First-principles data

bare Cu(100), C atom (bonded to 3 H and C) of intact adsorbed EtSH, coverage 0.99 per nm²
functional: PBEsol ΔSCF on r2SCAN+rVV10 geometries
remark: its lab check passed, but had no case like this; the hole is probably overscreened in this small cell
C 1s core-level binding energy (CLBE, Fermi-level reference, aligned to one measured peak): 285.48 eV

pristine Mo(110), C atom (bonded to 2 C and Co, and to Mo of the surface) of intact adsorbed dicobalt hexacarbonyl tert-butylacetylene, coverage 0.65 per nm²
functional: r2SCAN ΔSCF on r2SCAN+rVV10 geometries
remark: its lab check passed, but had no case like this; partly dissociated, with a bond stretched by over 18%
C 1s core-level binding energy (CLBE, Fermi-level reference, aligned to one measured peak): 283.38 eV